CrAl3 (I4/mmm) | PBEsol | electronic DOS in a window of about ±0.4 eV centered on the Fermi energy: 0.464 states/eV per atom | GH: 89.17 GPa | polycrystalline Young's modulus (Hill): 213.2 GPa | maximum local spin moment: 1.798 μ_B | Hill-averaged Poisson ratio: 0.196 | aggregate compressional wave velocity VP: 7.769 km s⁻¹
LaCu2AsP (Cmmm) | r2SCAN | formation energy from the elements: -0.80 eV/atom